Relaxed structures from a DFT study of B on Mg's site next to Ga on Mg's site in MgO (Fm-3m)

They can include metastable forms, forms that only their symmetry keeps from distorting, and reference structures, such as a clean host or a free molecule. Many lattices were held, and may come from another functional. Learned potentials proposed many of the starting structures, and made any amorphous part.

A supercell with the defect (1 B, 1 Ga, 37 Mg and 39 O atoms), relaxed in r2SCAN:
78
Lattice="-6.3057 4.2038 -6.3057 4.2038 6.3057 -6.3057 6.3057 -4.2038 -6.3057" pbc="T T T"
O 4.17 6.299 -16.816
O 4.238 4.222 -14.727
Mg 6.306 4.219 -14.738
O 2.101 6.27 -14.723
Mg 2.228 4.187 -14.601
Mg 2.18 2.028 -12.6
O -0.041 2.107 -12.613
O 8.349 2.057 -12.606
Mg 6.256 2.187 -12.616
O 4.224 2.279 -12.598
Mg 0.019 4.191 -12.575
O 2.103 4.207 -12.59
Mg 4.23 4.246 -12.6
O 6.339 4.248 -12.635
O -0.013 6.289 -12.622
Mg 2.089 6.269 -12.611
O 4.224 6.283 -12.623
Mg 0.074 8.485 -12.61
O 4.05 0.032 -10.906
Mg 2.05 0.012 -10.623
Mg 4.206 2.185 -10.557
O 8.467 -0.028 -10.468
O -2.086 2.109 -10.532
Mg -0.01 2.103 -10.523
O 2.097 2.107 -10.512
O 6.33 2.237 -10.478
Mg 8.405 2.169 -10.491
Mg -2.104 4.197 -10.546
O 0.008 4.202 -10.53
Mg 2.092 4.197 -10.504
O 4.199 4.231 -10.475
Mg 6.333 4.256 -10.487
O -2.095 6.316 -10.534
Mg -0.012 6.302 -10.524
O 2.091 6.273 -10.493
Mg 4.211 6.263 -10.481
Mg -2.056 8.392 -10.506
O 0.014 8.414 -10.52
Ga 6.621 -0.12 -10.191
O -2.132 4.208 -8.584
O 4.216 -2.06 -8.454
O 2.129 0.016 -8.458
Mg -0.11 4.204 -8.463
Mg -0.003 0.006 -8.432
Mg 4.182 0.009 -8.358
O -0.006 2.097 -8.409
Mg 2.082 2.104 -8.431
O 4.212 2.07 -8.445
Mg 6.324 2.172 -8.39
O 2.053 4.185 -8.379
Mg 4.214 4.213 -8.394
O 6.312 4.222 -8.382
O -4.194 6.314 -8.396
O 0.002 6.315 -8.414
Mg 2.069 6.278 -8.418
O 4.153 6.276 -8.397
Mg 6.318 -2.203 -8.346
O 6.347 -0.021 -8.345
Mg -2.097 2.181 -8.338
Mg -4.139 4.198 -8.335
Mg -2.085 6.231 -8.335
O -0.388 4.228 -6.46
Mg 4.195 -2.091 -6.306
Mg 2.094 0.005 -6.318
O 4.2 0.02 -6.324
O -2.077 1.939 -6.284
Mg -0.049 2.025 -6.323
O 2.055 2.13 -6.301
Mg 4.224 2.114 -6.309
O -4.391 4.208 -6.334
Mg 2.144 4.189 -6.329
O 4.175 4.177 -6.303
Mg 4.157 6.288 -6.309
B -1.03 4.22 -5.237
Mg -2.112 2.025 -4.252
O 2.098 -0.015 -4.229
Mg 2.164 2.006 -4.185
O 0.065 1.984 -4.135

A supercell with the defect (1 B, 1 Ga, 37 Mg and 39 O atoms), relaxed in HSE06:
78
Lattice="-6.3057 4.2038 -6.3057 4.2038 6.3057 -6.3057 6.3057 -4.2038 -6.3057" pbc="T T T"
O 4.169 6.298 -16.817
O 4.239 4.223 -14.729
Mg 6.306 4.219 -14.738
O 2.102 6.269 -14.723
Mg 2.231 4.186 -14.599
Mg 2.181 2.027 -12.599
O -0.042 2.108 -12.614
O 8.348 2.056 -12.606
Mg 6.255 2.188 -12.614
O 4.223 2.283 -12.599
Mg 0.02 4.191 -12.576
O 2.103 4.207 -12.59
Mg 4.231 4.247 -12.599
O 6.341 4.249 -12.636
O -0.014 6.288 -12.623
Mg 2.089 6.268 -12.612
O 4.225 6.283 -12.624
Mg 0.075 8.485 -12.609
O 4.054 0.032 -10.912
Mg 2.051 0.013 -10.625
Mg 4.208 2.186 -10.557
O 8.459 -0.029 -10.467
O -2.085 2.109 -10.533
Mg -0.01 2.104 -10.523
O 2.097 2.107 -10.512
O 6.33 2.236 -10.477
Mg 8.404 2.171 -10.491
Mg -2.104 4.196 -10.546
O 0.008 4.202 -10.53
Mg 2.091 4.198 -10.503
O 4.199 4.232 -10.474
Mg 6.334 4.255 -10.486
O -2.096 6.317 -10.535
Mg -0.012 6.302 -10.524
O 2.09 6.273 -10.491
Mg 4.212 6.264 -10.481
Mg -2.057 8.392 -10.506
O 0.014 8.414 -10.52
Ga 6.625 -0.123 -10.187
O -2.133 4.209 -8.586
O 4.216 -2.058 -8.455
O 2.13 0.017 -8.459
Mg -0.112 4.204 -8.462
Mg -0.003 0.006 -8.433
Mg 4.181 0.009 -8.358
O 6.348 -0.021 -8.353
O -0.006 2.097 -8.409
Mg 2.082 2.104 -8.431
O 4.212 2.069 -8.446
Mg 6.325 2.174 -8.39
O 2.052 4.184 -8.379
Mg 4.214 4.213 -8.394
O 6.312 4.222 -8.38
O -4.194 6.314 -8.396
O 0.002 6.315 -8.413
Mg 2.068 6.277 -8.418
O 4.152 6.275 -8.397
Mg 6.318 -2.206 -8.345
Mg -2.096 2.181 -8.336
Mg -4.139 4.197 -8.335
Mg -2.084 6.231 -8.334
O -0.393 4.227 -6.457
Mg 4.195 -2.091 -6.307
Mg 2.094 0.006 -6.318
O 4.2 0.02 -6.325
O -2.077 1.936 -6.284
Mg -0.05 2.024 -6.322
O 2.054 2.13 -6.301
Mg 4.224 2.115 -6.31
O -4.393 4.209 -6.335
Mg 2.144 4.189 -6.331
O 4.174 4.176 -6.303
Mg 4.156 6.288 -6.309
B -1.027 4.22 -5.234
Mg -2.111 2.024 -4.252
O 2.098 -0.016 -4.23
Mg 2.165 2.003 -4.185
O 0.067 1.988 -4.133

A supercell with the defect (1 B, 1 Ga, 37 Mg and 39 O atoms), relaxed in PBEsol:
78
Lattice="-6.3057 4.2038 -6.3057 4.2038 6.3057 -6.3057 6.3057 -4.2038 -6.3057" pbc="T T T"
O 4.172 6.299 -16.816
O 4.239 4.217 -14.725
Mg 6.307 4.216 -14.736
O 2.102 6.271 -14.721
Mg 2.226 4.185 -14.603
Mg 2.176 2.026 -12.6
O -0.038 2.109 -12.616
O 8.349 2.057 -12.604
Mg 6.259 2.18 -12.616
O 4.227 2.264 -12.594
Mg 0.019 4.192 -12.574
O 2.105 4.201 -12.588
Mg 4.231 4.24 -12.599
O 6.34 4.244 -12.631
O -0.014 6.291 -12.618
Mg 2.092 6.268 -12.609
O 4.224 6.28 -12.624
Mg 0.074 8.487 -12.607
O 4.042 0.013 -10.907
Mg 2.045 0.009 -10.618
Mg 4.206 2.177 -10.554
O 8.467 -0.018 -10.469
O -2.085 2.11 -10.531
Mg -0.008 2.104 -10.522
O 2.1 2.104 -10.51
O 6.337 2.226 -10.47
Mg 8.416 2.173 -10.489
Mg -2.107 4.201 -10.546
O 0.008 4.201 -10.53
Mg 2.094 4.195 -10.503
O 4.203 4.226 -10.476
Mg 6.334 4.257 -10.485
O -2.099 6.318 -10.532
Mg -0.011 6.303 -10.523
O 2.091 6.27 -10.493
Mg 4.21 6.263 -10.485
Mg -2.056 8.392 -10.506
O 0.014 8.412 -10.517
Ga 6.616 -0.046 -10.194
O -2.133 4.209 -8.58
O 4.217 -2.061 -8.452
O 2.129 0.014 -8.458
Mg -0.106 4.201 -8.468
Mg 6.318 -2.192 -8.362
Mg -0.001 0.005 -8.427
Mg 4.184 0.006 -8.365
O -0.003 2.095 -8.409
Mg 2.083 2.102 -8.429
O 4.213 2.068 -8.446
Mg 6.325 2.176 -8.377
O 2.053 4.184 -8.38
Mg 4.213 4.213 -8.394
O 6.311 4.222 -8.382
O -4.198 6.317 -8.399
O 0.004 6.312 -8.411
Mg 2.072 6.279 -8.419
O 4.155 6.278 -8.401
O 6.347 -0.011 -8.344
Mg -2.096 2.182 -8.336
Mg -4.143 4.2 -8.339
Mg -2.086 6.23 -8.339
O -0.385 4.209 -6.467
Mg 4.197 -2.092 -6.308
Mg 2.095 0.005 -6.317
O 4.201 0.019 -6.325
O -2.078 1.943 -6.285
Mg -0.048 2.027 -6.315
O 2.057 2.129 -6.302
Mg 4.22 2.114 -6.308
O -4.388 4.208 -6.334
Mg 2.137 4.189 -6.327
O 4.175 4.177 -6.303
Mg 4.157 6.29 -6.314
B -1.04 4.211 -5.247
Mg -2.104 2.027 -4.251
O 2.095 -0.012 -4.229
O 0.051 1.989 -4.151
Mg 2.148 2.018 -4.186

A supercell with the defect (1 B, 1 Ga, 37 Mg and 39 O atoms), relaxed in RPBE:
78
Lattice="-6.3057 4.2038 -6.3057 4.2038 6.3057 -6.3057 6.3057 -4.2038 -6.3057" pbc="T T T"
O 4.173 6.299 -16.816
O 4.24 4.214 -14.725
Mg 6.308 4.214 -14.735
O 2.102 6.272 -14.721
Mg 2.225 4.185 -14.603
Mg 2.174 2.026 -12.601
O -0.036 2.108 -12.616
O 8.348 2.058 -12.604
Mg 6.259 2.175 -12.617
O 4.226 2.252 -12.595
Mg 0.017 4.193 -12.571
O 2.105 4.199 -12.587
Mg 4.231 4.235 -12.599
O 6.339 4.241 -12.629
O -0.014 6.294 -12.616
Mg 2.093 6.27 -12.608
O 4.224 6.278 -12.625
Mg 0.074 8.487 -12.607
O 4.042 0.007 -10.897
Mg 2.042 0.007 -10.616
Mg 4.204 2.171 -10.553
O 8.474 -0.013 -10.474
O -2.085 2.111 -10.529
Mg -0.006 2.104 -10.521
O 2.1 2.103 -10.509
O 6.34 2.223 -10.468
Mg 8.422 2.175 -10.49
Mg -2.109 4.202 -10.543
O 0.008 4.201 -10.529
Mg 2.095 4.194 -10.502
O 4.203 4.222 -10.477
Mg 6.333 4.257 -10.486
O -2.1 6.317 -10.529
Mg -0.011 6.304 -10.522
O 2.091 6.27 -10.494
Mg 4.209 6.262 -10.488
Mg -2.053 8.392 -10.507
O 0.014 8.411 -10.515
Ga 6.614 -0.022 -10.197
O -2.135 4.209 -8.571
O 4.217 -2.062 -8.453
O 2.129 0.013 -8.459
Mg -0.104 4.201 -8.47
Mg 6.318 -2.188 -8.366
Mg 0 0.005 -8.425
Mg 4.185 0.005 -8.373
O -0.003 2.095 -8.41
Mg 2.084 2.102 -8.427
O 4.213 2.067 -8.448
Mg 6.324 2.178 -8.371
O 2.053 4.184 -8.38
Mg 4.211 4.211 -8.394
O 6.309 4.221 -8.384
O -4.2 6.32 -8.402
O 0.005 6.311 -8.411
Mg 2.074 6.282 -8.419
O 4.157 6.279 -8.402
O 6.341 -0.007 -8.337
Mg -2.096 2.182 -8.336
Mg -4.146 4.201 -8.341
Mg -2.087 6.231 -8.34
O -0.377 4.204 -6.468
Mg 4.198 -2.092 -6.309
Mg 2.096 0.006 -6.318
O 4.199 0.019 -6.325
O -2.081 1.951 -6.288
Mg -0.047 2.03 -6.313
O 2.057 2.13 -6.302
Mg 4.217 2.114 -6.308
O -4.379 4.209 -6.335
Mg 2.131 4.19 -6.327
O 4.177 4.178 -6.304
Mg 4.16 6.29 -6.315
B -1.041 4.207 -5.248
Mg -2.102 2.029 -4.251
O 2.094 -0.011 -4.227
O 0.045 1.988 -4.157
Mg 2.144 2.022 -4.188
